| Formula | Symmetry | Case | Method | Remark | Result |
|---|---|---|---|---|---|
| F adatom on OH/H-terminated Ge(100)-(2×1) (one of each per dimer, all OH on the same side of the row) | - | coverage of 0.78 nm⁻² | r2SCAN+rVV10 | a bond of the surface opens | shortest bond from adsorbate F to surface Ge 1.80 Å; shortest hydrogen bond (O-H···F, from the surface's H to the acceptor) 2.00 Å |
| AlOs | Pm-3m, No. 221 | fluorine interstitial (F_i), at 1 bar F2, assuming no compound formation | PBEsol on rescaled r2SCAN geometries | not checked against measurements | log10 of the solubility in F atoms per host atom (100 °C) -23.1; log10 of the solubility in F atoms per host atom (400 °C) -14.4; log10 of the solubility in F atoms per host atom (800 °C) -10.2 |
| the gas-phase dissociative electron attachment e⁻ + IrO2H → Ir(O)H⁻ + O | - | - | CCSD(T)//ωB97X-D3(BJ) | not checked against measurements; some of this molecule's thresholds have a large triples correction | thermochemical threshold energy at 0 K 3.99 eV |
| polar orthorhombic HfO2 (space group 29) with cation-site Ba at 3.12% and compensating O vacancies on 1.56% of the O sublattice | - | (001)-oriented film at +1% biaxial strain, single Hf31BaO63 special quasirandom structure | PBEsol | not checked against measurements | mean static permittivity (at fixed strain) 23.9; static permittivity normal to the film (at fixed strain) 24.2; mean optical permittivity 5.11; static permittivity along the long axis a (at fixed strain) 21.4; static permittivity along b (at fixed strain) 26.0; static permittivity along the polar axis c (at fixed strain) 24.2 |
| model 2 of the a-SiO2/a-InGaZnO4 interface with a nearby oxygen vacancy | - | 5.4 Å into the amorphous SiO2 from interface 1, total charge 0, reaction: Si-Si + H2O → Si-OH + H-Si | r²SCAN | one path at one site in one model; may include a change elsewhere in the stack; not checked against measurements | energy of the initial state relative to the neutral site alone and H2O in the gas -0.57 eV; energy of the transition state relative to the neutral site alone and H2O in the gas 1.85 eV; energy of the final state relative to the neutral site alone and H2O in the gas -0.62 eV |
| one lithium adatom on free-standing graphene bearing a Stone-Wales defect | - | adsorption minimum, periodically repeated 72-atom sheet | r2SCAN+rVV10 | - | work function (on the atom's side) 3.52 eV |
| a single W adatom on Si(110), with one H on each top Si atom | - | including any reaction with the surface | HSE06+D3(BJ)//r2SCAN+rVV10 | the same calculation in r2SCAN+rVV10 missed its lab check; it reacts with the surface, and a lower structure may well be missing | binding energy against the free atom (positive if bound) 4.77 eV |
| a-InGaZnO4 obtained at a quenching rate of 3 K ps⁻¹ | - | H atom (of a hydroxyl; nearest O at 0.980 and 1.93 Å; its O has In at 2.11 Å (which has 6 O), In at 2.14 Å (6 O)) at interstitial H (charge +1; as a hydroxyl; nearest metals In at 2.6 Å, Zn at 2.6 Å, In at 2.6 Å, Ga at 2.7 Å and Zn at 2.9 Å) | LAK on r2SCAN geometries | such values missed their lab check, which had only other elements; a learned potential made the glass; includes a lasting rearrangement of the glass | quadrupole coupling C_Q of ²H 0.247 MHz; field-gradient asymmetry η 0.11 |
| near-interfacial V_O in an amorphous Al2O3/SiO2 bilayer, both layers amorphous | - | interface 1, depth 3.7 Å into a-Al2O3, 3 aluminum neighbors | TASK | one site in one model; a metastable level in HSE06; includes a wider rearrangement of the stack; not converged with the cell's size; a lower structure may be missing; the same calculation in HSE06 missed its lab check | transition level above valence band of amorphous Al2O3 (+2/+1) 3.90 eV |
| one Rh atom on free-standing monolayer 1H-MoS2 with one Mo vacancy | - | - | RPBE on r2SCAN+rVV10 geometries | not checked against measurements; assumes that the spin changes freely; leaving the opening costs more | barrier to pass through the sheet from its deepest site 3.33 eV |
| the gas-phase reaction SnCl3(OEt) → SnHCl3 + MeCHO | - | - | PBE0-D3(BJ) | - | magnitude of the transition state's imaginary frequency 775 cm-1; C-H distance in the transition state (breaking bond) 1.563 Å; Sn-O distance in the transition state (breaking bond) 2.176 Å; Sn-H distance in the transition state (forming bond) 1.864 Å |
| gas-phase protolysis MoOCl4 + CH3CH(CH3)OH → MoO(CH3CH(CH3)O)Cl3 + HCl | - | - | PW6B95-D3(BJ)//ωB97X-D3(BJ) | the same calculation in ωB97M-V missed its lab check on transition metals' reaction enthalpies | reaction enthalpy at 298 K -39.5 kJ/mol |